Within SOGGA, Zr substituting for In in InBi [P4/nmm] (1 in 16) (remark: doubtful: it includes the strain energy of another functional's geometry) is found to have a substitution energy of -0.07 eV.